## lone F ad-atom on Rh(100)
r²SCAN+rVV10 results
remark: the program warned about an electronic state
shortest distance to an Rh atom at the transition state of the lowest-barrier hop: 2.15 Å
adatom z coordinate at the saddle point of the easiest hop, with the clean surface's topmost atom at z = 0: 1.40 Å
Bader partial charge at the lowest-barrier hop's transition state: -0.67 e
magnitude of the adatom's Hirshfeld magnetic moment (spin only) at the easiest hop's transition state: 0.00 μ_B